{"compound": "HfSc17Ge6N6", "space_group": "Amm2", "method": "DFT-r2SCAN", "unit-cell edge length a [Å]": 8.667, "b-axis length [Å]": 10.11, "lattice constant c [Å]": 11.43}
{"compound": "CdHgZn2S4", "space_group": "Cm", "method": "DFT-PBEsol", "unit-cell edge length a [Å]": 6.838, "b-axis length [Å]": 3.950, "lattice constant c [Å]": 13.27, "ρ [g/cm³]": 5.381, "average nearest-neighbor distance [Å]": 2.374, "average nearest-neighbor distance around S (CN = 4) [Å]": 2.433}